Calculated properties

| formula | case | method | remark | result |
|---|---|---|---|---|
| H/Si(110) at a coverage of one H on every top-layer Si atom | etch step (*Si)(*SiH)2SiH + HF(g) + H2O(g) → (*Si)(*SiH)SiHF + *SiH2 + H2O(g) (HF breaking the Si-Si chain bond, with H2O as the proton's relay), 1.25 nm² slab model | transition-state theory on HSE06-D3(BJ)//r2SCAN+rVV10 with a CCSD(T) cluster correction | r2SCAN+rVV10 missed its lab check on barriers; a lower path may exist | base-10 logarithm of the first-order rate constant in s⁻¹ for reaction of the adsorbed reactant at 25 °C -29.2; base-10 logarithm of the first-order rate constant in s⁻¹ for reaction of the adsorbed reactant at 250 °C -12.3; base-10 logarithm of the first-order rate constant in s⁻¹ for reaction of the adsorbed reactant at 600 °C -3.3 |
| α-cristobalite SiO2(101) with 4.9 single Si-OH groups per nm² | reaction O-Ru(C5H5)* + H2O → O-Ru(OH)* + CpH (co-reactant's ligand exchange; following O-H* + RuCp2 → O-Ru(C5H5)* + CpH; the grafted Ru is bonded to one O and one OH of the surface), lateral cell area of 1.63 nm² | transition-state theory on ωB97M-V//r2SCAN+rVV10 | r2SCAN+rVV10 missed its lab check on barriers; a lower path may exist; a spin crossing wasn't calculated; the products lie above the transition state | log₁₀ of the first-order rate constant for reaction from the adsorbed state, in s⁻¹, at 400 °C -0.7 |